First-principles data

Ba2SrAu6 (P6/mmm), (10-10) surface, 7.1 Å film by HSE06 (remark: doubtful: it includes the strain energy of another functional's geometry) => specific surface energy 0.66 J/m2
TaWCr2 (Fm-3m), (1 1 0) surface plane, 6.4 Å thin film by r²SCAN => specific surface energy 3.42 J/m2
SrRh2O6 (P-31m), (11-20) surface, 7.8 Å film by HSE06 (remark: doubtful: it includes the strain energy of another functional's geometry) => specific surface energy 0.88 J/m2
FeAsO4 (Pmn21), (1 0 0) surface plane, 8.7 Å thin film by PBEsol+U (remark: not the ground state; doubtful: it includes the strain energy of another functional's geometry) => specific surface energy 0.75 J/m2
SrCa2Zn3 (P4/mmm), (110) surface, 5.2 Å film by HSE06 (remark: doubtful: it includes the strain energy of another functional's geometry) => specific surface energy 0.59 J/m2
BaAuO2 (C2/m), (1 1 0) surface plane, 20.6 Å thin film by PBEsol => specific surface energy 1.01 J/m2
Pt3Pd (P63/mmc), (0001) surface plane, 7.0 Å thin film by r2SCAN+SOC => specific surface energy 1.48 J/m2
WV2O6 (P42/mnm), (100) surface, 9.3 Å film by r²SCAN (remark: doubtful: the result may owe much to the strain of another method's geometry) => specific surface energy 1.20 J/m2
Co5Pt6Ni (Immm), (001) surface, 16.9 Å film by r²SCAN (remark: doubtful: it includes the strain energy of another functional's geometry) => specific surface energy 2.09 J/m2
KNaMoO2F4 (P4/nmm), (100) surface, 6.0 Å film by r²SCAN => specific surface energy 0.21 J/m2
MnAlSi (P4/nmm), (0 0 1) surface plane, 11.4 Å thin film by LDA (remark: doubtful: it includes the strain energy of another functional's geometry) => specific surface energy 1.94 J/m2
Mg3La3PdIn2 (P-62m), (10-10) surface plane, 19.8 Å thin film by HSE06 (remark: doubtful: it includes the strain energy of another functional's geometry) => specific surface energy 1.04 J/m2
Fe8Pt (I4/mmm), (100) surface, 17.1 Å film by MEAM (force field) => specific surface energy 2.50 J/m2
Fe5Ir (P4/mmm), (1 1 0) surface plane, 7.9 Å thin film by r2SCAN+rVV10 => specific surface energy 2.90 J/m2
BaAg5Zn2 (Immm), (010) surface, 11.4 Å film by BLYP (remark: doubtful: it includes the strain energy of another functional's geometry) => specific surface energy 0.62 J/m2
CaMgIn (P4/nmm), (100) surface, 13.4 Å film by PET-OMAD-S (machine-learned potential) => specific surface energy 0.72 J/m2
Pt2NiAgAl6 (P3m1), (11-20) surface, 8.4 Å film by PBEsol => specific surface energy 1.48 J/m2
CdZn4S2Se3 (R3m), (11-20) surface plane, 7.9 Å thin film by mBEEF (remark: doubtful: it includes the strain energy of another functional's geometry) => specific surface energy 0.34 J/m2
BaSr3Pd (Cmc21), (110) surface, 7.4 Å film by r²SCAN (remark: doubtful: it includes the strain energy of another functional's geometry) => specific surface energy 0.51 J/m2
Sc6Zr2O (C2/m), (1 0 0) surface plane, 5.8 Å thin film by TM (remark: doubtful: it includes the strain energy of another functional's geometry) => specific surface energy 1.60 J/m2
BeZn2Te3 (Imm2), (1 0 0) surface plane, 10.4 Å thin film by HSE12 (remark: doubtful: it includes the strain energy of another functional's geometry) => specific surface energy 0.31 J/m2
Zr3TaN2 (Cmcm), (1 0 0) surface plane, 11.4 Å thin film by r²SCAN => specific surface energy 2.38 J/m2
K2RuBr6 (C2/m), (1 1 0) surface plane, 11.7 Å thin film by r2SCAN+D3(BJ) => specific surface energy 0.16 J/m2
CaSb (P63/mmc), (10-10) surface plane, 4.1 Å thin film by PBEsol+D3(BJ) (remark: doubtful: it includes the strain energy of another functional's geometry) => specific surface energy 0.82 J/m2